{"formula": "Ca4Pt2FeNiN2", "sg": "I4/mmm, tetragonal", "xc": "r²SCAN", "density of states within about 0.4 eV of the Fermi level [states/eV per atom]": 0.283, "spin polarisation near the Fermi level [%]": 37.58, "highest zone-centre vibration of the computed cell [cm⁻¹]": 829.4, "largest spin moment on one atom [μB]": 2.224, "energy of mixing from Ca2PtNiN and Ca2PtFeN in the P4/mmm structure [meV/atom]": -35.07}